[PBE0-D3(BJ)/SMD//B3LYP-D4] aqueous cleavage of the B-O bond of B(OH)2-OSi(OH)3 (a cluster model of borosilicate glass) by HF with HCl, 3 extra explicit H2O, [preassociated etchant] = 1 M, associative alternative to the lowest-energy path found (remark: this method missed its lab check): maximum Gibbs energy rise from the reactants or any minimum to a later transition state at 25 °C = 42.7 kJ mol⁻¹
[ωB97M-V/C-PCM//B3LYP-D4] Ge–H bond cleavage by F⁻ in the germanium cluster model GeH(GeH3)2–H in aqueous solution, extra explicit H2O: 2, etchant: 1 mol/L, pathway: direct, no adduct (remark: this method missed its lab check; ωB97M-V's barriers for Ge and SiGe are far above those from measured etch rates): maximum Gibbs energy rise from the reactants or any minimum to a later transition state at 25 °C = 169.6 kJ mol⁻¹, log10(k_Eyring/s⁻¹) per bond at 25 °C with 1 mol/L etchant = -16.9
[LC-ωPBE-D3(BJ)/SMD//B3LYP-D4] aqueous cleavage of the Ti-N bond of Ti(OOH)(OH)2-NHTi(OH)3 (a cluster model of titanium nitride in peroxide) by water, 3 extra explicit H2O, pure water, hydrolysis reaction (remark: this method missed its lab check; the metal has fewer neighbors than in many solids, so may react far more easily than its film; the metal may hold too few waters; ωB97M-V's barriers on metals are below measured ones; forms with a further bridge, which can be much lower, were left out): maximum Gibbs energy rise from the reactants or any minimum to a later transition state at 25 °C = 29.6 kJ mol⁻¹, log10 of the reaction rate per bond in 1/s from the Eyring equation for pure water at 25 °C = 7.6
[ωB97M-V/SMD//B3LYP-D4] the aqueous cleavage of the B-O bond of BF2-OSi(OH)3 (a cluster model of borosilicate glass) by HF2⁻, 3 further explicit waters, etchant at 1 mol/L, associative path (remark: this method missed its lab check; rough, as its top isn't a saddle; a lower path may exist): maximum Gibbs energy rise from the reactants or any minimum to a later transition state at 25 °C = 112.4 kJ mol⁻¹, log10(k_Eyring/s⁻¹) per bond at 25 °C with 1 mol/L etchant = -6.9, log10 of the bimolecular Eyring rate constant per bond (L mol⁻¹ s⁻¹, 25 °C, dilute limit) = 5.4
[LC-ωPBE-D3(BJ)/SMD//B3LYP-D4] breaking of the Si-Sn bond in a cluster model of SiGeSn, SiF3-SnH3, on reaction with OH⁻ in the aqueous phase, 3 added explicit waters, c(etchant) = 1 mol/L, along the associative path (remark: this method missed its lab check; rough, as its top isn't a saddle): maximum Gibbs energy rise from the reactants or any minimum to a later transition state at 25 °C = 38.1 kJ mol⁻¹, log10(k_Eyring/s⁻¹) per bond at 25 °C with 1 mol/L etchant = 6.1
[r2SCAN-D4/SMD//B3LYP-D4] aqueous-phase scission of the silicon–oxygen bond in Si(OH)F2-OSiH3 (a molecular model for SiO2) by HF, 3 added explicit waters, c(etchant) = 1 mol/L, along the associative path (remark: this method missed its lab check): maximum Gibbs energy rise from the reactants or any minimum to a later transition state at 25 °C = 29.0 kJ mol⁻¹, log10(k_Eyring/s⁻¹) per bond at 25 °C with 1 mol/L etchant = 7.7
[r2SCAN-D4/SMD//B3LYP-D4] attack of aqueous F⁻ on the oxide of SiGe (modeled by the Ge(OH)2F-OSiH3 cluster) with rupture of the Ge–O bond, 3 added explicit waters, c(etchant) = 1 mol/L, along the associative path (remark: this method missed its lab check): maximum Gibbs energy rise from the reactants or any minimum to a later transition state at 25 °C = 42.2 kJ mol⁻¹, log10(k_Eyring/s⁻¹) per bond at 25 °C with 1 mol/L etchant = 5.4
[ωB97M-V/SMD//B3LYP-D4] reaction in water of the OH⁻ anion with the silicon nitride model compound Si(NHSiH3)3-NH2 to break the Si–N bond, 3 added explicit waters, c(etchant) = 1 mol/L, along the associative path (remark: this method missed its lab check; ωB97M-V's Si-N barriers are far below those from measured etch rates): maximum Gibbs energy rise from the reactants or any minimum to a later transition state at 25 °C = 53.7 kJ mol⁻¹, log10(k_Eyring/s⁻¹) per bond at 25 °C with 1 mol/L etchant = 3.4, log10 of the bimolecular Eyring rate constant per bond (L mol⁻¹ s⁻¹, 25 °C, dilute limit) = 3.4
[r2SCAN-D4/SMD//B3LYP-D4] aqueous cleavage of the Si-O bond of Si(OH)2-O in the ring Si(OH)2O(SiH2O)4 (a cluster model of SiO2) by water (helped by H3PO4), 3 added explicit waters, c(etchant) = 1 mol/L, along the associative path (remark: this method missed its lab check): maximum Gibbs energy rise from the reactants or any minimum to a later transition state at 25 °C = 82.2 kJ mol⁻¹, log10(k_Eyring/s⁻¹) per bond at 25 °C with 1 mol/L etchant = -1.6
[PBE0-D3(BJ)/SMD//B3LYP-D4] Ge–H bond-breaking reaction between the F⁻ anion and Ge(OH)3-H with water as solvent, plus 3 explicit H2O, etchant conc. 1 M, proceeding associatively on a path other than the lowest found (remark: this method missed its lab check; ωB97M-V's barriers for Ge and SiGe are far above those from measured etch rates): maximum Gibbs energy rise from the reactants or any minimum to a later transition state at 25 °C = 148.6 kJ mol⁻¹
[r2SCAN-D4/SMD//B3LYP-D4] Sc–N bond cleavage in Sc(OH)2(H2O)-NHSc(OH)2(H2O) (a cluster model of ScN) by F⁻ in aqueous solution, 3 added explicit waters, c(etchant) = 1 mol/L, via initial addition of the new group to the metal (remark: this method missed its lab check; the metal has fewer neighbors than in many solids, so may react far more easily than its film; the metal may hold too few waters; ωB97M-V's barriers on metals are below measured ones; forms with a further bridge, which can be much lower, were left out): maximum Gibbs energy rise from the reactants or any minimum to a later transition state at 25 °C = 36.6 kJ mol⁻¹, log10(k_Eyring/s⁻¹) per bond at 25 °C with 1 mol/L etchant = 6.4
[LC-ωPBE-D3(BJ)/SMD//B3LYP-D4] Si–H oxidation in Si(GeH3)(SiH3)2–H (SiGe model cluster) by HO2⁻(aq), stepwise oxidative pathway, 1 M etchant, 3 added explicit waters (remark: this method missed its lab check): maximum Gibbs energy rise from the reactants or any minimum to a later transition state at 25 °C = 121.1 kJ mol⁻¹, log10(k_Eyring/s⁻¹) per bond at 25 °C with 1 mol/L etchant = -8.4
[PBE0-D3(BJ)/SMD//B3LYP-D4] Ge-H cleavage reaction between the HF2⁻ anion and SiGe in aqueous media (cluster model: Ge(GeH3)2(SiH3)-H), extra explicit H2O: 3, etchant: 1 mol/L, pathway: direct, no adduct (remark: this method missed its lab check; ωB97M-V's barriers for Ge and SiGe are far above those from measured etch rates): maximum Gibbs energy rise from the reactants or any minimum to a later transition state at 25 °C = 136.4 kJ mol⁻¹, log10(k_Eyring/s⁻¹) per bond at 25 °C with 1 mol/L etchant = -11.1
[ωB97M-V/C-PCM//B3LYP-D4] the aqueous cleavage of the Ga-P bond of GaCl2(H2O)-PH2 (a cluster model of GaP) by H3PO4, 3 further explicit waters, etchant at 1 mol/L, an alternative to the lowest path found, a path on which the metal first binds the new group (remark: this method missed its lab check; the metal has fewer neighbors than in many solids, so may react far more easily than its film; the metal may hold too few waters; ωB97M-V's barriers on metals are below measured ones): maximum Gibbs energy rise from the reactants or any minimum to a later transition state at 25 °C = 52.6 kJ mol⁻¹
[ωB97M-V/SMD//B3LYP-D4] the aqueous cleavage of the Si-O bond of SiF3-OSiF3 (a cluster model of SiO2) by HF with H3O⁺, 3 further explicit waters, etchant at 1 mol/L, its parts already together, an alternative to the lowest path found, associative path (remark: this method missed its lab check): maximum Gibbs energy rise from the reactants or any minimum to a later transition state at 25 °C = 47.1 kJ mol⁻¹
[PBE0-D3(BJ)/SMD//B3LYP-D4] breaking of the Si-N bond of the SiN_x model cluster Si(NHSiH3)F2-NHSiH3 by the HF/H3O⁺ pair in water, microsolvated by 3 additional H2O, c(preassociated etchant) = 1 mol/L, associative path (remark: this method missed its lab check; ωB97M-V's Si-N barriers are far below those from measured etch rates): maximum Gibbs energy rise from the reactants or any minimum to a later transition state at 25 °C = 48.3 kJ mol⁻¹, log₁₀(k_TST/s⁻¹) per bond (25 °C, [preassociated etchant] = 1 M) = 4.3
[r2SCAN-D4/SMD//B3LYP-D4] Si-C bond breaking in the Si(OH)2F-CH2SiH3 model cluster for SiC or SiCO (etch species: OH⁻, solvent: water), 3 added explicit waters, c(etchant) = 1 mol/L, along the associative path (remark: this method missed its lab check): maximum Gibbs energy rise from the reactants or any minimum to a later transition state at 25 °C = 114.1 kJ mol⁻¹, log10(k_Eyring/s⁻¹) per bond at 25 °C with 1 mol/L etchant = -7.2
[PBE0-D3(BJ)/SMD//B3LYP-D4] Si-Ge scission by HF with HOAc (aqueous, SiGe modeled as the cluster Si(GeH3)(OH)2-GeH3), microsolvated by 3 additional H2O, c(preassociated etchant) = 1 mol/L, associative path (remark: this method missed its lab check; ωB97M-V's barriers for Ge and SiGe are far above those from measured etch rates): maximum Gibbs energy rise from the reactants or any minimum to a later transition state at 25 °C = 54.9 kJ mol⁻¹, log₁₀(k_TST/s⁻¹) per bond (25 °C, [preassociated etchant] = 1 M) = 3.2
[ωB97M-V/C-PCM//B3LYP-D4] Si–N bond cleavage in the silicon nitride cluster model Si(NH2)3-NHSiH3 by HF with HCl in aqueous solution, microsolvated by 3 additional H2O, c(preassociated etchant) = 1 mol/L, associative path (remark: this method missed its lab check; probably overstates the barrier, as another protonated group would leave first; ωB97M-V's Si-N barriers are far below those from measured etch rates): maximum Gibbs energy rise from the reactants or any minimum to a later transition state at 25 °C = 56.5 kJ mol⁻¹, log₁₀(k_TST/s⁻¹) per bond (25 °C, [preassociated etchant] = 1 M) = 2.9
[r2SCAN-D4/SMD//B3LYP-D4] aqueous cleavage of the Si-H bond of Si(AsH2)(SiH3)(OH)-H (a cluster model of silicon with arsenic) by F⁻, plus 3 explicit H2O, etchant conc. 1 M, proceeding associatively on a path other than the lowest found (remark: this method missed its lab check): maximum Gibbs energy rise from the reactants or any minimum to a later transition state at 25 °C = 69.2 kJ mol⁻¹
[ωB97M-V/SMD//B3LYP-D4] aqueous silicon–silicon bond oxidation in the SiHF2–SiH3 cluster model of Si with peracetic acid as the oxidizer, stepwise oxidative pathway, 1 M etchant, 3 added explicit waters (remark: this method missed its lab check): maximum Gibbs energy rise from the reactants or any minimum to a later transition state at 25 °C = 57.2 kJ mol⁻¹, log10(k_Eyring/s⁻¹) per bond at 25 °C with 1 mol/L etchant = 2.8, log10 of the bimolecular Eyring rate constant per bond (L mol⁻¹ s⁻¹, 25 °C, dilute limit) = 2.8
[LC-ωPBE-D3(BJ)/SMD//B3LYP-D4] the aqueous cleavage of the Si-N bond of SiF-NH at a corner of the cage Si4(NH)6, whose other corners bear H (a cluster model of silicon nitride) by OH⁻, 3 further explicit waters, etchant at 1 mol/L, associative path (remark: this method missed its lab check; ωB97M-V's Si-N barriers are far below those from measured etch rates): maximum Gibbs energy rise from the reactants or any minimum to a later transition state at 25 °C = 56.3 kJ mol⁻¹, log10(k_Eyring/s⁻¹) per bond at 25 °C with 1 mol/L etchant = 2.9
[ωB97M-V/SMD//B3LYP-D4] Ge–O bond cleavage in Ge(OH)3-OGeH3 (a cluster model of GeO2) by F⁻ in aqueous solution, 3 added explicit waters, c(etchant) = 1 mol/L, along the associative path (remark: this method missed its lab check): maximum Gibbs energy rise from the reactants or any minimum to a later transition state at 25 °C = 73.2 kJ mol⁻¹, log10(k_Eyring/s⁻¹) per bond at 25 °C with 1 mol/L etchant = 0.0, log10 of the bimolecular Eyring rate constant per bond (L mol⁻¹ s⁻¹, 25 °C, dilute limit) = 0.0
[DLPNO-CCSD(T)/CBS//B3LYP-D4 plus ωB97M-V/SMD solvation] the aqueous cleavage of the Si-O bond of SiH3-OSiH3 (a cluster model of hydrogen silsesquioxane) by HF2⁻, 3 further explicit waters, etchant at 1 mol/L, associative path (remark: this method missed its lab check): maximum Gibbs energy rise from the reactants or any minimum to a later transition state at 25 °C = 69.9 kJ mol⁻¹, log10(k_Eyring/s⁻¹) per bond at 25 °C with 1 mol/L etchant = 0.5
[LC-ωPBE-D3(BJ)/SMD//B3LYP-D4] HF2⁻-induced splitting of the Hf–O bond in a water-solvated hafnium silicate cluster (HfF3-OSi(OH)3), 3 additional explicit water molecules, 1 M etchant, alternative to the lowest pathway found, incoming group binds to the metal first (remark: this method missed its lab check; the metal has fewer neighbors than in many solids, so may react far more easily than its film; the metal may hold too few waters; ωB97M-V's barriers on metals are below measured ones; forms with a further bridge, which can be much lower, were left out): maximum Gibbs energy rise from the reactants or any minimum to a later transition state at 25 °C = 44.9 kJ mol⁻¹
[LC-ωPBE-D3(BJ)/SMD//B3LYP-D4] the aqueous cleavage of the Si-O bond of SiF3-OSiH3 (a cluster model of SiO2) by NH2O⁻, 3 further explicit waters, etchant at 1 mol/L, associative path (remark: this method missed its lab check): maximum Gibbs energy rise from the reactants or any minimum to a later transition state at 25 °C = 59.2 kJ mol⁻¹, log10(k_Eyring/s⁻¹) per bond at 25 °C with 1 mol/L etchant = 2.4
[r2SCAN-D4/SMD//B3LYP-D4] the aqueous cleavage of the Sn-O bond of Sn(OH)3-OSn(OH)3 (a cluster model of SnO2) by HCl, 3 further explicit waters, etchant at 1 mol/L, its parts already together, a path on which the metal first binds the new group (remark: this method missed its lab check; the metal has fewer neighbors than in many solids, so may react far more easily than its film; the metal may hold too few waters; ωB97M-V's barriers on metals are below measured ones; forms with a further bridge, which can be much lower, were left out): maximum Gibbs energy rise from the reactants or any minimum to a later transition state at 25 °C = 46.4 kJ mol⁻¹, log₁₀(k_TST/s⁻¹) per bond (25 °C, [preassociated etchant] = 1 M) = 4.7
[ωB97M-V/SMD//B3LYP-D4] the aqueous oxidation of the Si-Ge bond of Si(OH)3-GeH3 (a cluster model of SiGe) by HO2⁻, 3 further explicit waters, etchant at 1 mol/L, multistep oxidation (remark: this method missed its lab check; ωB97M-V's barriers for Ge and SiGe are far above those from measured etch rates): maximum Gibbs energy rise from the reactants or any minimum to a later transition state at 25 °C = 39.3 kJ mol⁻¹, log10(k_Eyring/s⁻¹) per bond at 25 °C with 1 mol/L etchant = 5.9, log10 of the bimolecular Eyring rate constant per bond (L mol⁻¹ s⁻¹, 25 °C, dilute limit) = 9.2
[ωB97M-V/C-PCM//B3LYP-D4] H2PO4⁻-mediated hydrolysis of the Si–O linkage in the SiO2 model compound Si(OSiH3)2F-OSiH3 under aqueous conditions, 3 added explicit waters, c(etchant) = 1 mol/L, along the associative path (remark: this method missed its lab check): maximum Gibbs energy rise from the reactants or any minimum to a later transition state at 25 °C = 57.0 kJ mol⁻¹, log10(k_Eyring/s⁻¹) per bond at 25 °C with 1 mol/L etchant = 2.8
[ωB97M-V/C-PCM//B3LYP-D4] neutral aqueous hydrolysis of Ga(OH)2(H2O)–AsH2 (a cluster mimicking GaAs) at the Ga–As bond, no further explicit waters, etchant at 1 mol/L, hydrolysis (remark: this method missed its lab check; the metal has fewer neighbors than in many solids, so may react far more easily than its film; the metal may hold too few waters; ωB97M-V's barriers on metals are below measured ones): maximum Gibbs energy rise from the reactants or any minimum to a later transition state at 25 °C = 103.3 kJ mol⁻¹, log10 of the reaction rate per bond in 1/s from the Eyring equation for pure water at 25 °C = -5.3
[PBE0-D3(BJ)/SMD//B3LYP-D4] breaking of the Si-O bond in a cluster model of SiO2, Si(OSiH3)3-OSiH3, on reaction with OH⁻ in the aqueous phase, 3 added explicit waters, c(etchant) = 1 mol/L, along the associative path (remark: this method missed its lab check): maximum Gibbs energy rise from the reactants or any minimum to a later transition state at 25 °C = 63.3 kJ mol⁻¹, log10(k_Eyring/s⁻¹) per bond at 25 °C with 1 mol/L etchant = 1.7
[ωB97M-V/SMD//B3LYP-D4] cleavage of the Si–O bond of SiH3-OH by HF in the presence of H3O⁺ in water, microsolvated by 3 additional H2O, c(preassociated etchant) = 1 mol/L, associative path (remark: this method missed its lab check): maximum Gibbs energy rise from the reactants or any minimum to a later transition state at 25 °C = 45.6 kJ mol⁻¹, log₁₀(k_TST/s⁻¹) per bond (25 °C, [preassociated etchant] = 1 M) = 4.8